{"compound": "Lu4Ti3O12", "space_group": "R-3", "method": "SevenNet-l3i5 (machine-learned potential)", "formation energy per atom [eV atom⁻¹]": -3.35}
{"compound": "AuCuPdSn", "space_group": "P3m1", "method": "r2SCAN meta-GGA", "remark": "doubtful: it includes the strain energy of another functional's geometry", "formation energy per atom [eV atom⁻¹]": -0.02}